{"formula": "Cu2InGaO4", "sg": "P-3m1", "xc": "LDA", "wavenumber of the lowest-lying optical phonon at the Brillouin zone centre (negative if imaginary) [cm⁻¹]": 45.54}
{"formula": "Ce2TaPO8", "sg": "Cm", "xc": "MACE-MPA-0 (machine-learned potential)", "wavenumber of the lowest-lying optical phonon at the Brillouin zone centre (negative if imaginary) [cm⁻¹]": -471.7}